When Heusler SnMnNi2 [Fm-3m] is calculated with r2SCAN, the interband ε2 (0.5 eV) is 16, the interband ε2 (0.75 eV) is 11, the interband ε2 (1 eV) is 12, the interband ε2 (1.25 eV) is 8.4, the interband ε2 (1.5 eV) is 8.4 and the interband ε2 (2 eV) is 13.